{"formula": "Fe6Co2Pd3Ni", "sg": "P4mm", "case": "Cr substituting for Fe (site 3 of 6), 16.7% Cr", "xc": "GGA-PBEsol", "density of states N(E) averaged over approximately E_F ± 0.4 eV [states/eV per atom]": 0.958, "spin polarisation in the vicinity of the Fermi level [%]": -36.24, "net spin magnetic moment per cell [μB]": 17.72, "maximum atom-resolved spin moment [μB]": 2.870}
{"formula": "copper aluminum diselenide (CuAlSe2)", "sg": "R3m, No. 160", "xc": "HSE", "density of states N(E) averaged over approximately E_F ± 0.4 eV [states/eV per atom]": 0.033}
{"formula": "CaY2ZrAs4", "sg": "P2/m", "xc": "SOGGA", "density of states N(E) averaged over approximately E_F ± 0.4 eV [states/eV per atom]": 0.189}
{"formula": "Nb2Ca3O8", "sg": "C2/m, No. 12", "xc": "GGA-PBEsol", "theoretical bandgap energy [eV]": 4.01}
{"formula": "CaAu5Ga2", "sg": "Immm", "xc": "r²SCAN", "unit-cell parameter a [angstrom]": 4.076, "cell parameter along the b axis [angstrom]": 7.208, "density [g/cm^3]": 12.28, "average nearest-neighbor distance [angstrom]": 2.599, "average distance between Ga and its 7 nearest neighbours [angstrom]": 2.671}
{"formula": "CoAsS", "sg": "P213", "case": "Sb substituting for As, 1 in 8", "xc": "GGA-PBEsol", "ΔE_sub [eV]": 0.58}
{"formula": "Co2Rh2Ru", "sg": "P3m1, No. 156", "xc": "MACE-MPA-0 (machine-learned potential)", "arithmetic mean of the Voigt and Reuss shear moduli [GPa]": 120.3, "E_VRH [GPa]": 310.3, "c11 [GPa]": 455.6, "c12 [GPa]": 174.0, "c13 [GPa]": 138.8, "c33 [GPa]": 404.2}
{"formula": "ZnMo2Ti3", "case": "slab model of the (101) surface, film thickness ~9 Å, {310}-oriented with respect to the parent cubic axes, Zr in place of the outermost Ti", "xc": "r²SCAN", "density of states N(E) averaged over approximately E_F ± 0.2 eV [states/eV per atom]": 1.032}
{"formula": "(1 0 0) RuV7 surface", "sg": "I4/mmm, No. 139", "case": "film 4.2 angstroms in thickness", "xc": "r²SCAN", "average nearest-neighbor distance [angstrom]": 2.405, "film thickness (nucleus to nucleus) [angstrom]": 2.143, "min. internuclear distance [angstrom]": 2.394}
{"formula": "EuNiSi2", "sg": "Cmcm", "case": "(001) surface, 8.0 Å film", "xc": "HSE", "remark": "not the ground state", "density of states N(E) averaged over approximately E_F ± 0.2 eV [states/eV per atom]": 0.332, "spin polarisation in the vicinity of the Fermi level [%]": 9.13, "maximum atom-resolved spin moment [μB]": 6.944}
{"formula": "Zn3As2O8", "sg": "P-1, No. 2", "xc": "GGA-PBEsol", "electron effective mass m* [m0]": 0.31}
{"formula": "CrMoW", "case": "slab model of the (100) surface, film thickness ~9 Å, plane indexed on the ordered lattice, Fe replacing the outermost Cr atoms", "xc": "r²SCAN", "theoretical bandgap energy [eV]": 0.00}
{"formula": "Ni4Co2Fe6Mn3", "sg": "P-1, No. 2", "xc": "PET-OMat-S (machine-learned potential)", "ΔH_f [eV per atom]": 0.03}
{"formula": "(1 0 0) AlGaBaTe4 surface", "sg": "P4/nbm, No. 125", "case": "film 16.8 angstroms in thickness", "xc": "BEEF-vdW", "surface formation energy [J/m2]": 0.24}
{"formula": "BaGaAl", "sg": "P3m1", "xc": "r²SCAN", "density of states N(E) averaged over approximately E_F ± 0.4 eV [states/eV per atom]": 0.578}
{"formula": "Bi3O4Br", "sg": "P4/mmm, No. 123", "case": "neutral Bi_i center, 32-atom supercell, referenced to the pure elements", "xc": "LDA", "remark": "doubtful: it includes the strain energy of another functional's geometry", "E_f [eV]": 4.28}
{"formula": "Ni2SrSb2", "sg": "P4/nmm, No. 129", "xc": "r²SCAN", "volume [Å^3/atom]": 20.7}
{"formula": "(1 1 0) SnSi3C2Ge2 surface", "sg": "Fmm2, No. 42", "case": "film 12.3 angstroms in thickness", "xc": "r²SCAN", "E_vac − E_VBM [eV]": 4.86}
{"formula": "Hg2Zn2S3Se", "sg": "Cm", "xc": "r²SCAN", "Θ_D (elastic) [K]": 217.3}
{"formula": "NiCoPdFeMn2", "sg": "I4mm, No. 107", "xc": "r2SCAN+rVV10", "net spin moment [μB per atom]": 2.29}
{"formula": "CaSn2Bi2", "sg": "R-3m", "case": "(10-11) surface, 7.7 Å film", "xc": "r²SCAN", "remark": "doubtful", "density of states N(E) averaged over approximately E_F ± 0.2 eV [states/eV per atom]": 0.434}
{"formula": "(1 1 0) Cr2FeSe4 surface", "sg": "C2/m, No. 12", "case": "film 13.6 angstroms in thickness", "xc": "MACE-MPA-0 (machine-learned potential)", "surface formation energy [J/m2]": 0.51}
{"formula": "InPd12Sb3", "sg": "P4/mmm, No. 123", "case": "Cd_Sb center (site 1 of 2), 1-in-6 replacement", "xc": "GGA-PBEsol", "density of states N(E) averaged over approximately E_F ± 0.4 eV [states/eV per atom]": 0.360}
{"formula": "Pd2PtTe3Se3", "sg": "P3m1, No. 156", "xc": "BEEF-vdW", "remark": "doubtful: it includes the strain energy of another functional's geometry", "ΔH_f [eV per atom]": -0.27}
{"formula": "CdZn2Li3Rb3S6", "sg": "F222, No. 22", "xc": "PET-MAD-S 1.6 (machine-learned potential)", "volume [Å^3/atom]": 22.6}
{"formula": "PdPtCoV", "sg": "I-4m2, No. 119", "xc": "GGA-PBEsol", "remark": "doubtful", "density of states N(E) averaged over approximately E_F ± 0.4 eV [states/eV per atom]": 1.044, "spin polarisation in the vicinity of the Fermi level [%]": -37.28, "maximum atom-resolved spin moment [μB]": 1.061}
{"formula": "MgAs2P2", "sg": "P21/c", "xc": "evGW0@r2SCAN", "median optical transition energy [eV]": 4.896}
{"formula": "HfZrVS6", "sg": "R3", "case": "neutral Hf vacancy, 36-atom cell, from the pure elements", "xc": "r2SCAN+D3(BJ)-ATM", "E_f [eV]": 7.29}
{"formula": "AlGaFe2", "sg": "Fm-3m, No. 225", "case": "neutral V_Ga center, 32-atom supercell, referenced to the pure elements", "xc": "AM05", "remark": "doubtful: it includes the strain energy of another functional's geometry", "E_f [eV]": 2.78}
{"formula": "Al7Ni5Rh2", "sg": "P2/m, No. 10", "case": "neutral Al_Ni center (site 2 of 3), 28-atom supercell", "xc": "LAK", "density of states N(E) averaged over approximately E_F ± 0.4 eV [states/eV per atom]": 0.386}
{"formula": "ZnAg2Cl4", "sg": "I-4, No. 82", "case": "neutral Ag_Zn center, 35-atom supercell", "xc": "HSE", "theoretical width of the largest electronic gap close to E_F [eV]": 3.024, "theoretical energy gap between occupied and unoccupied states [eV]": 0.469, "net spin magnetic moment per cell [μB]": 1, "maximum atom-resolved spin moment [μB]": 0.264}
{"formula": "ZrHf3O", "sg": "Pm-3m, No. 221", "xc": "AM05", "theoretical bandgap energy [eV]": 0.00}